Task: estimate the r²SCAN+rVV10 result for Ge5OSe4 [P-3, no. 147].
Answer: volumetric mass density 5.16 g/cm³, E_hull (compound itself excluded from the hull) 98 meV per atom, atomisation energy per atom 3.78 eV per atom and DOS at the Fermi level 0.12 per eV per atom

Q: What does r²SCAN give for Sc4ZrN2 [R3m]?
A: The volumetric mass density is 4.14 g/cm³, the E_hull (compound itself excluded from the hull) is 60 meV per atom, the atomisation energy per atom is 5.68 eV per atom and the DOS at the Fermi level is 0.35 per eV per atom.

Q: What does r²SCAN+rVV10 give for Mg5Cd2Fe2S10 [P-3m1]?
A: The volumetric mass density is 3.58 g/cm³, the E_hull (compound itself excluded from the hull) is 54 meV per atom and the atomisation energy per atom is 3.91 eV per atom.

Q: What does r²SCAN+rVV10 give for Mg3O2S [Pmmn]?
A: The volumetric mass density is 3.11 g/cm³, the E_hull (compound itself excluded from the hull) is 110 meV per atom and the atomisation energy per atom is 4.84 eV per atom.

Task: estimate the r²SCAN result for Cr5B4 [P6/mmm, no. 191].
Answer: volumetric mass density 6.45 g/cm³, E_hull (compound itself excluded from the hull) 70 meV per atom, atomisation energy per atom 5.00 eV per atom and DOS at the Fermi level 0.40 per eV per atom

Task: estimate the r²SCAN result for Ni5SbS2 [I4/mmm, no. 139].
Answer: volumetric mass density 6.71 g/cm³, E_hull (compound itself excluded from the hull) 40 meV per atom, atomisation energy per atom 4.26 eV per atom and DOS at the Fermi level 0.62 per eV per atom

Q: What does r²SCAN give for Co2Ru5 [C2/m, no. 12]?
A: The volumetric mass density is 11.54 g/cm³, the E_hull (compound itself excluded from the hull) is 28 meV per atom and the DOS at the Fermi level is 0.80 per eV per atom.

Task: estimate the r²SCAN result for CdTi2Te4 [Fd-3m, no. 227].
Answer: volumetric mass density 5.70 g/cm³, E_hull (compound itself excluded from the hull) 50 meV per atom, atomisation energy per atom 3.51 eV per atom and DOS at the Fermi level 0.34 per eV per atom

Q: What does r²SCAN+rVV10 give for Nb2SeO6 [Cmm2, no. 35]?
A: The volumetric mass density is 4.35 g/cm³, the E_hull (compound itself excluded from the hull) is 128 meV per atom and the atomisation energy per atom is 5.99 eV per atom.

Task: estimate the r²SCAN result for NbSiTe [P4/nmm, no. 129].
Answer: volumetric mass density 6.34 g/cm³, E_hull (compound itself excluded from the hull) 31 meV per atom, atomisation energy per atom 5.01 eV per atom and DOS at the Fermi level 0.43 per eV per atom

Q: What does r²SCAN give for Sc2FeCo [I4/mmm]?
A: The volumetric mass density is 5.28 g/cm³, the E_hull (compound itself excluded from the hull) is 156 meV per atom, the atomisation energy per atom is 4.43 eV per atom and the DOS at the Fermi level is 0.80 per eV per atom.

Q: What does r²SCAN give for Mg3Au2Al5 [Cm, no. 8]?
A: The volumetric mass density is 5.64 g/cm³, the E_hull (compound itself excluded from the hull) is 86 meV per atom, the atomisation energy per atom is 3.23 eV per atom and the DOS at the Fermi level is 0.33 per eV per atom.